First-principles data

Calculations on the Si recoil in SiO2 (α-quartz type, PKA coordinated by 4 O, 180-atom supercell, 0 K, recoil direction [0.27 -1 0.73 -0.64], 49° from the direction to a bonded neighbor, impact parameter 1.2 Å with the O atom 3.3 Å ahead, PKA energy 35.7 eV, single trajectory) with r2SCAN molecular dynamics yield a number of oxygen vacancies remaining of 0.00, a number of silicon vacancies remaining of 0.00, a final N_int + N_off-site + N_antisite of 3, a number of replacement atoms (excluding antisites) of 0.00 and a final PKA distance d_final from its starting site of 1.4 angstrom.